We ran DFT (PBEsol) on intergranular diffusion of H along the Σ5 (210)[001] symmetrical tilt boundary in fcc Au (remark: the same calculation in r2SCAN missed its lab check) and found that its E_segr vs the solute in its ground-state site in bulk Au (<0 = bound) is -0.37 eV.